Task: estimate the r²SCAN result for PdAg2Zn9 (P-1).
Answer: C45 2.0 GPa, C46 7.1 GPa and C56 -3.0 GPa

Task: estimate the r2SCAN+rVV10 result for Ba₂Au₃Bi₅ (Ibam, no. 72).
Answer: minimum Au–Bi interatomic distance 2.78 Å and minimum Ba–Au interatomic distance 3.63 Å